DFT results

* Ti2InN (space group P63/mmc, #194): r²SCAN r2SCAN resistivity of a square wire of width 8 nm at 300 K, including any spin-orbit correction 54.5 μΩ-cm, electron Drude lifetime τD at T = 300 K from r2SCAN, with spin–orbit correction if any 12.6 fs, Ziman resistivity ρe-ph at T = 77 K 2.89 μΩ-cm, ħω_p (r2SCAN, incl. any SOC correction) 3.40 eV, (1/ρ)(dρ/dT) of the phonon-limited resistivity at 300 K in r2SCAN with any SOC correction 0.424 % per K, resistivity along the most resistive direction divided by that along the least resistive (r²SCAN, any spin-orbit correction included) 1.09
* CsNbSBr4 (space group C2, #5): r²SCAN calculated smallest direct gap 2.12 eV
* YPtGa (space group Pnma): r²SCAN magnetization M 0.00 μ_B/atom
* SiTe2 (space group C2/c): perturbation theory (r2SCAN) electronic relative permittivity εel provided to AMSET 9.2
* Pr4GaGe3 (space group Pmm2, #25): r2SCAN, for the best-conducting or the mean polarisation (remark: above a zero of ε1 at 1.21 eV that is too damped to count) lowest plasmon excitation energy (polarization-averaged or polarized along the best-conducting direction) 13.70 eV
* ZnInAsTe (space group R3m, #160): Boltzmann equation in r2SCAN+rVV10 wave-like tunneling fraction of the lattice thermal conductivity at 300 K from the Boltzmann transport equation with r2SCAN 0.57 %, ratio of maximum to minimum directional lattice thermal conductivity at 300 K from the Boltzmann transport equation with the r2SCAN functional 1.25, smallest principal value of the lattice thermal conductivity tensor at 300 K from the Boltzmann transport equation with r²SCAN 10.54 W/m·K, average frequency-normalised phonon linewidth at 300 K (Boltzmann transport, r2SCAN) 1.57 %, lattice thermal conductivity (κxx + κyy + κzz)/3 at 300 K (r2SCAN, BTE) 12.32 W/m·K
* Zn2GeSiN4 (space group P21), (101) surface: r²SCAN (remark: may be polar) surface energy σ 2.07 J/m2
* BiRhTe (space group P213): r²SCAN lattice thermal conductivity along the most conductive direction at 300 K (BTE, r2SCAN) 9.60 W/m·K
* AgGe2Te3 (space group P-1, #2): HSE06 calculated band gap 0.71 eV
* CsPdSn (space group Pnma, #62): r2SCAN+rVV10, from the Fermi surface mean free-carrier plasma frequency ωpl 2.89 eV
* MoGeAs (space group C2/m, #12), (10-1) surface plane: r²SCAN surface energy σ 1.25 J/m2
* Ca3Au (space group Pnma, #62): r2SCAN+rVV10 formation energy from the elements -0.47 eV atom⁻¹